Calculated properties

According to OFR2, Ba2InPO6 (Fm-3m) has an average electron effective mass of 0.18 m_e.

According to TASK, tetragonal Al3AsSb2 (I-4m2) has an average electron effective mass of 0.26 m_e.

At the mBEEF level, orthorhombic ZnSrBaP2 (Cmc2_1) shows an average electron effective mass of 0.37 m_e.

At the LDA level, tetragonal InCuMg2S4 (I-42m) shows an average electron effective mass of 0.18 m_e.

According to LDA, MgZnHg2S4 (Cm) has an average electron effective mass of 0.09 m_e.

According to MGGAC, SrAg2SiS4 (I222) (remark: doubtful) has an average electron effective mass of 0.55 m_e.

At the r2SCAN level, Mg2CuInSe4 (Cm) (remark: doubtful: the gap is so narrow that the bands may be inverted) shows an average electron effective mass of 0.10 m_e.

At the rVV10 level, rhombohedral Sr2TeI2 (R-3m) shows an average electron effective mass of 0.59 m_e.

At the vdW-DF2 level, orthorhombic Na3Cs3H4F2 (Amm2) shows an average electron effective mass of 1.03 m_e.

According to PBEsol+D3(BJ), monoclinic InTlRb2Te2 (Pm) has an average electron effective mass of 0.57 m_e.

According to PBEsol, rhombohedral Be3HgS3Se (R3m) has an average electron effective mass of 0.31 m_e.

According to AM05, rhombohedral Au3Na2KP2 (R-3m) has an average electron effective mass of 0.24 m_e.

At the WC level, trigonal K2CsF3 (P-3m1) shows an average electron effective mass of 0.46 m_e.

According to WC, Na2InGaTe4 (I-4) has an average electron effective mass of 0.19 m_e.

At the r2SCAN level, monoclinic BaSiTe3 (C2/m) (remark: doubtful: two programs disagree under PBEsol) shows an average electron effective mass of 0.70 m_e.

According to r2SCAN+D3(BJ)-ATM, rhombohedral Ga4ZnP4S (R3m) has an average electron effective mass of 0.33 m_e.